DFT results

Task: estimate the r²SCAN+rVV10 result for a Ru$_{2}$TaGe(112) slab (I4/mmm).
Answer: work function 4.53 eV

Q: What does DD-RSH-CAM with spin-orbit coupling give for BiCdO$_{3}$ (R3)?
A: The calculated band gap is 2.34 eV.

Q: What does r2SCAN meta-GGA give for a Ta$_{4}$Ga$_{2}$C(061) slab (Pbam)?
A: The work function is 3.93 eV.

Q: What does r2SCAN meta-GGA give for Be$_{i}$ in Ca$_{2}$SnO$_{4}$ (Pbam)?
A: The volume that one added Be atom takes up is 10.4 Å³ and the change of the cell's net moment with one Be atom added is 0.00 μB.